1. a-InGaZnO₄, O atom (neighbours Ga at 1.83 Å (which has 4 O), Zn at 1.97 Å (5 O), Ga at 2.00 Å (4 O); 2.43 Å from the defect) at interstitial H (charge -1; as H on metal; nearest metals Ga at 1.6 Å, Ga at 2.6 Å, In at 2.7 Å, Zn at 2.9 Å and Ga at 3.0 Å): r2SCAN ΔSCF (remark: not checked against measurements; a learned potential made the glass; usually not the lowest form at this charge; without the cell's charged background, about 0.2 eV higher per unit of positive charge) O 1s core-level binding energy shift relative to the O average in the defect-free film -0.60 eV